DFT results

* magnesium cadmium chloride (MgCd2Cl6) [P-31m]: LDA (remark: doubtful: it includes the strain energy of another functional's geometry) energy of mixing from MgCl2 and CdCl2 in the P-3m1 structure 5.975 meV/atom